Calculated properties

tetragonal Nb5VIn2 in I4/mmm | r2SCAN-L | DOS near E_F (about ±0.4 eV) 0.682 states/eV per atom | ΔH_mix relative to Nb3In (P4/mmm) and V3In (P4/mmm) 29.28 meV/atom
monoclinic TaNbO2I6 in Cm | r2SCAN+D3(BJ)-ATM (remark: doubtful) | conduction-band effective mass 5.75 m0
tetragonal ordered ZnSe0.2Te0.8 in I-4 | LDA | average volume per atom 25.9 A^3/atom
cubic Sr2AlAsO6 in Fm-3m | PET-MAD-S 1.6 (machine-learned potential) | isotropic shear modulus μ (Hill approximation) 138.0 GPa | Hill-averaged Young's modulus 331.6 GPa | Poisson's ratio (Hill) 0.202 | isotropic aggregate V_P 7.996 km/s | aggregate shear-wave velocity V_S 4.888 km/s | θ_D from elastic constants 728.5 K
tetragonal Y2NBi in P4/nmm | AM05 | DOS near E_F (about ±0.2 eV) 0.117 states/eV per atom
CaSc3N in Pm-3m | SCAN | average volume per atom 20.6 A^3/atom
Mg3BN3 in P63/mmc, +0.75% biaxial strain in the (0001) plane | PBEsol | wavenumber of the lowest-lying optical phonon at the Brillouin zone centre (negative if imaginary) 48.57 cm^-1
CsLiHgTe2 in Cmme | PBEsol | formation energy -0.74 eV/atom
tetragonal Cs5AgCl4 in I4/mmm, -1.6% strain applied along the [001] axis | r2SCAN+SOC | average volume per atom 44.3 A^3/atom
trigonal Ge2Sn4Se5Te in P3m1 | HSE06 | calculated lowest direct band-gap energy E_dir 0.521 eV
orthorhombic Zr2AgAl in Pmmm | PBEsol | wavenumber of the lowest-lying optical phonon at the Brillouin zone centre (negative if imaginary) 118.1 cm^-1 | e-ph coupling constant 0.592 | electronic MFP λ_e (T = 300 K) 3.848 nm
monoclinic HfTaIr2 in Pm | r2SCAN+SOC | formation energy -0.82 eV/atom
Y6Zn3AlGa2 in Immm, +3.6% uniaxial strain along [001], other dimensions held | r2SCAN+D3(BJ)-ATM | DOS near E_F (about ±0.4 eV) 0.569 states/eV per atom | energy relative to the unstrained structure 11.88 meV/atom | tension-positive uniaxial stress 4.540 GPa
cubic Ba2MgSeO6 in Fm-3m | PET-OMat-S (machine-learned potential) | isotropic shear modulus μ (Hill approximation) 69.42 GPa | Hill-averaged Young's modulus 174.8 GPa | elastic stiffness coefficient c11 176.8 GPa | elastic stiffness coefficient c12 93.24 GPa | elastic stiffness coefficient c44 97.59 GPa | Poisson's ratio (Hill) 0.259
hexagonal Hf2Al in P6_3/mmc | LAK | average volume per atom 20.3 A^3/atom
monoclinic CsK2RbAu2P2 in Pm, +2% biaxial strain parallel to (001) | HSE06 | wavenumber of the lowest-lying optical phonon at the Brillouin zone centre (negative if imaginary) 24.26 cm^-1